## amorphous InGaZnO₄ with a surface OH density of 6.9 nm⁻², band of the In-O stretch of OH bonded to Al and In (mixed with the skeletal bend at Al bonded to two C and two O; one mode per cell) at the reacting site after the step O-H* + AlMe3 → O-AlMe2* + CH4, 1.2 nm² cell
r2SCAN+rVV10 results
remark: such values missed their lab check in r2SCAN+rVV10; one small patch, and a learned potential made the glass; the product may have lower forms
harmonic wavenumber: 364 cm-1

## SiHCl₃* → SiCl₃* + H* on CoSi(100) (Co/Si-terminated) with 2.6 nm⁻² of preadsorbed acetylacetonate, 1.56 nm² cell, acac: acetylacetonate
rev-vdW-DF2 results
remark: a lower path may have been missed; DFT didn't follow the whole path
Si-H distance in the transition state (breaking bond): 1.57 Å
magnitude of the transition state's imaginary frequency (rigid slab): 101 cm-1
net Bader charge on the adsorbate in the transition state: -0.15 e
zero-point correction to the forward barrier: -0.07 eV